Simulation summary

rhombohedral Mg6 O7 Zn1 [#166]; GGA-PBEsol; ΔEf -2.62 eV atom⁻¹